Crystal & Symmetry & Functional & Result \\
\hline
K3DyV2O8 & P-3m1 & r2SCAN & mean Bader charge (K) 0.87 e; mean Bader charge (Dy) 2.24 e; mean Bader charge (V) 2.24 e; mean Bader charge (O) -1.17 e \\
Li2ZrTeO6 & R3 & r2SCAN & mean Bader basin volume (Li) 3.1 Å³; mean Bader basin volume (Zr) 10.1 Å³; mean Bader basin volume (Te) 8.3 Å³; mean Bader basin volume (O) 13.8 Å³ \\
SnAlMg2 & P2_1/m & r2SCAN & permittivity at 633 nm (ε1) 18; permittivity at 633 nm (ε2) 44 \\
PaBiBa2S6 & C2/m & r2SCAN+rVV10 & electron density of states mass 9.4 m_e; effective density of conduction states at 300 K 7.2e+20 per cm³; distance to the next conduction band 0.01 eV; hole mass 2.8 m_e; hole density of states mass 9.7 m_e; effective density of valence states at 300 K 7.6e+20 per cm³ \\
Al4Au2LaGe & P4/nmm & r2SCAN & states at Fermi level with spin-orbit coupling 0.18 per eV per atom \\
Li3USn2Se6 & C2/m & r2SCAN & energy above hull 34 meV/atom; cohesive energy 3.74 eV/atom; density 5.54 g/cm³; formation energy with spin-orbit coupling -1.090 eV/atom \\
Ga2Ir3Ti & P4/mmm & r2SCAN & wavelength (dip in reflectance) 470 nm; reflectance (dip in reflectance) 46 % \\
Pt6PdMg & P4/mmm & r2SCAN & resistivity times mean free path along worst axis 8.45 ×10⁻¹⁶ Ω m² \\